Computed values

SnGeSeTe [R3m, rhombohedral] by HSE06@PBE → theoretical direct band gap 0.493 eV
Li2PtH4 [I4/mmm] by GW (G0W0@PBE) → theoretical direct band gap 3.525 eV
HfSSe, sheet by r²SCAN → theoretical direct band gap 1.178 eV
Sr2HfZrO6 [Fm-3m, cubic] by PBE+rVV10L → theoretical direct band gap 3.521 eV
Y2O3 [P-421c, tetragonal], (110)-plane biaxial strain: +0.8% by HSE06@PBE → theoretical direct band gap 4.971 eV; vs observed: unstrained Y2O3 (cubic, Ia-3): band gap = 5.6 eV
SiC3O8 [C2, monoclinic] by HSE06 → theoretical direct band gap 9.047 eV
Al3P2As [P3m1, trigonal], [1-100], [11-20] shear strain component = +6.75% by SCAN → theoretical direct band gap 2.501 eV
rock-salt LiCl [Fm-3m, cubic] by GW (G0W0@PBE) → theoretical direct band gap 9.288 eV; vs observed: band gap = 9.5 eV (approximate, exciton absorption not clearly separated, optical absorption)
TiGeSi2O8 [P3m1, trigonal], same cell size and shape as SnGeSi2O8 by LDA → theoretical direct band gap 4.268 eV
Suzuki-type Li6MgCl8 [Fm-3m, cubic] by HSE06@PBE → theoretical direct band gap 7.562 eV
BaBeTe2 [P3m1] by HSE03 → theoretical direct band gap 1.609 eV
HgNI [P21/c], at 4 GPa by HSE06@PBE → theoretical direct band gap 1.392 eV